Crystal; Symmetry; System; Theory; Result
LaNiO2; P4/mmm; at 15 GPa; r2SCAN+SOC; "N(E) within ~0.2 eV of E_F 0.127 states/eV per atom; largest on-site spin moment 0.883 Bohr magnetons; maximum absolute m_orb over all atomic sites 0.063 Bohr magnetons"
BiAuNi₂; F4̄3m; -; WC; "N(E) within ~0.2 eV of E_F 0.860 states/eV per atom; avg. Fermi velocity v_F 3.551 10⁵ m/s"
MoW₄Ta₂; R3̄m; +1.2% [0001] uniaxial strain; r²SCAN; "N(E) within ~0.2 eV of E_F 0.351 states/eV per atom; total energy per atom referenced to zero strain 1.624 meV per atom; σ (uniaxial, tension positive) 2.747 GPa"
CsCl-type lanthanum antimonide; Pm3̄m; -; r²SCAN; "N(E) within ~0.2 eV of E_F 0.504 states/eV per atom; avg. Fermi velocity v_F 3.676 10⁵ m/s"
Hf2Co2Zn; P4/mbm; -; PBEsol; N(E) within ~0.2 eV of E_F 0.982 states/eV per atom
SrCaMg2Ag4; Pmm2; -1.2% biaxial strain in the (010) plane; PBEsol; "N(E) within ~0.2 eV of E_F 0.456 states/eV per atom; total energy per atom referenced to zero strain 1.565 meV per atom; ⟨σ_∥⟩ (tension positive) -0.788 GPa"
Mo₅WTiTa; I4mm; -; LDA; N(E) within ~0.2 eV of E_F 0.550 states/eV per atom
SiSn; I-4m2; -; LDA; "N(E) within ~0.2 eV of E_F 0.389 states/eV per atom; avg. Fermi velocity v_F 12.69 10⁵ m/s"